Q: What does r²SCAN give for tetragonal Y2Sn3Sb (space group I41/amd)?
A: The Bader partial charge averaged over Y sites is 1.59 e, the Bader partial charge averaged over Sn sites is -0.77 e and the Bader partial charge averaged over Sb sites is -0.86 e.

Q: What does r²SCAN give for Mo12CoSi3 (space group Pmmm)?
A: The cobalt electric field gradient (Vzz) is -3.07 ×10²¹ V/m², the cobalt electric field gradient (EFG) asymmetry parameter is 0.75, the unsigned quadrupole coupling constant (QCC) of Co is 31.1 MHz and the highest zero-field quadrupole resonance frequency of the Co nuclei is 6.28 MHz.

Task: estimate the r2SCAN+rVV10 shifted to the HSE06 gap result for orthorhombic SrAl2Se4 (space group Cccm).
Answer: real part of the refractive index for E ∥ a at 589 nm 2.44, real part of the refractive index for E ∥ b at 589 nm 2.33 and c-axis refractive index at 589 nm 2.33

Task: estimate the r²SCAN result for 121Sb Mössbauer spectroscopy of monoclinic Zr2CoIrSb2 (space group Pm).
Answer: average isomer shift relative to InSb 2.72 mm/s

Q: What does r2SCAN+rVV10 give for Cs4Rb3KH8 (space group R-3m)?
A: The valence-band hole effective mass within the ab plane is 1.1 m₀ and the mh* (∥ c) is 0.87 m₀.

Task: estimate the r²SCAN result for rhombohedral CoNi4 (space group R-3m).
Answer: formation energy 0.00 eV per atom

Q: What does r²SCAN give for AuZnAl4 (space group P4/mmm)?
A: The calculated bandgap energy is 0.00 eV.

Task: estimate the r²SCAN result for monoclinic Ca4FeNi2C5 (space group C2/m).
Answer: me* 1.10 m₀